Computed values

Within DFT-HSE06, the (100) surface plane of NaNpCO5 [Pmn2_1, orthorhombic] (4.9 Å film) is found to have a VBM depth below vacuum of 5.60 eV. Within r2SCAN+D4, the (11-20) surface of Cd2HgZn2Se5 [R3m] (8.3 Å film) is found to have a VBM depth below vacuum of 5.89 eV. Within DFT-r2SCAN, the (010) surface plane of strontium metasilicate [Pna2_1, orthorhombic] (5.6 Å film) is found to have a VBM depth below vacuum of 5.44 eV. The (110) surface of CoVO4 [Cmcm] (13.5 Å film) was studied in DFT-r2SCAN, where its VBM depth below vacuum equals 5.21 eV. Within HISS+SOC, an isolated sheet of HgPH3 [P2_1/m, monoclinic] (3 layers) is found to have a VBM depth below vacuum of 4.96 eV. Within HSE06@PBE, the (100) surface plane of Ga5P3As2 [C2, monoclinic] (8.7 Å film) is found to have a VBM depth below vacuum of 5.09 eV. Within rev-vdW-DF2, the (010) surface of Al2GaP2As [Imm2] (5.9 Å film) is found to have a VBM depth below vacuum of 5.63 eV. Within DFT (LDA), the (11-20) surface plane of hexagonal lanthanum oxysulfide (6.0 Å film) is found to have a VBM depth below vacuum of 4.10 eV. Within HISS, the (010) surface plane of Cu2HgSiSSe3 [Cm, monoclinic] (4.0 Å film) is found to have a VBM depth below vacuum of 6.47 eV. Within DFT-PBEsol, the (100) surface plane of RbSrSb [P4/nmm, tetragonal] (5.6 Å film) is found to have a VBM depth below vacuum of 2.38 eV. The (11-20) surface plane of GaB3N3P [P3m1, trigonal] (7.2 Å film) was studied in optPBE-vdW, where its VBM depth below vacuum equals 4.92 eV. Within MS0, a neutral In vacancy in a sheet of InNbO3 (30-atom cell) is found to have a VBM depth below vacuum of 5.69 eV. A (111)-oriented slab of ceria (about 9 Å thick) was studied in DFT-r2SCAN, where its VBM depth below vacuum equals 6.63 eV. Within PBEsol+SOC, a (100) film of Rb2AuCuTe2 (about 8 Å thick (on the ordered crystal's own axes), with Cs for the outermost Rb) is found to have a VBM depth below vacuum of 3.03 eV. Within HISS+SOC, the (100) surface plane of Mg2ZnSSe2 [Cmc2_1, orthorhombic] (12.3 Å film) is found to have a VBM depth below vacuum of 7.01 eV. The (311) surface plane of alpha-lithium oxide (18.0 Å film) was studied in HISS, where its VBM depth below vacuum equals 5.67 eV. Within DFT-PBEsol, the (100) surface plane of silver antimony sulfide [Pnma, orthorhombic] (9.3 Å film) is found to have a VBM depth below vacuum of 5.53 eV. The (010) surface plane of CdZn2S3 [Cc, monoclinic] (17.6 Å film) was studied in DFT-HSE06, where its VBM depth below vacuum equals 6.63 eV. The (100) surface plane of germanium [P4_32_12, tetragonal] (8.9 Å film, hydrogen-capped) was studied in LAK, where its VBM depth below vacuum equals 5.15 eV. Within BLYP, the (010) surface of CaYCuTe3 [P21/m] (8.4 Å film) is found to have a VBM depth below vacuum of 4.46 eV. The (010) surface of Sr6GeN2 [C2/m] (7.9 Å film) was studied in DFT-r2SCAN (remark: doubtful: the k-points may have missed a band edge, or a crossing of bands), where its VBM depth below vacuum equals 2.49 eV. Within TASK, the (10-10) surface plane of Cs2Sb2Al2O7 [P-3m1, trigonal] (9.9 Å film) is found to have a VBM depth below vacuum of 3.43 eV. Within optB86b-vdW, a (100)-oriented slab of barium copper sulfur fluoride (about 8 Å thick) is found to have a VBM depth below vacuum of 3.71 eV. Within HISS, the (100) surface plane of Cs2PdI2Cl4 [I4/mmm, tetragonal] (12.1 Å film) is found to have a VBM depth below vacuum of 7.59 eV.